Computed values

compound; symmetry; method; result; experiment
P2O2F4; P-1; r2SCAN+D4; ρ 2.36 g cm⁻³; -
berlinite-type BPO4; -; r2SCAN; "ρ 3.06 g cm⁻³; signed distance to the hull of all other phases (positive above) 27 meV atom⁻¹; cohesive energy E_c 5.94 eV/atom"; density = 3.05 g/cm³ (quartz type, sink-float)
Ba2 Mn2 Sb2 Sn3; P4mm; r2SCAN; "ρ 5.90 g cm⁻³; cohesive energy E_c 3.41 eV/atom; Fermi-level density of states 0.051 per eV per atom"; -
ordered NiBr0.5Cl1.5; R-3m; r2SCAN+U; "ρ 3.94 g cm⁻³; signed distance to the hull of all other phases (positive above) 8 meV atom⁻¹"; -